Computed values

With DFT (r2SCAN), we obtain for hexagonal Pd6SrAs4 in No. 187 a hyperbolic spectral bandwidth Δ(ħω) of 0.00 eV and an average interband contribution to Im(ε) in the 800–2500 nm range of 42.
With DFT (r2SCAN), we obtain for hexagonal InMgSc in No. 194 a dip position in the reflection spectrum of 520 nm and a reflectivity at the bottom of the spectral dip of 40 %.
Calculations on monoclinic CuRbCl4 in No. 14 with r2SCAN+rVV10 yield an energy above the hull (EAH) of 35 meV per atom, a cohesive energy per atom of 2.91 eV atom⁻¹ and a D_calc of 3.02 g/cm³.
With DFT (r2SCAN), we obtain for tetragonal ZnPdZr4 in No. 123 an average Bader volume of Zr of 18.4 Å³, an average Bader volume of Pd of 23.6 Å³ and an average Bader volume of Zn of 21.0 Å³.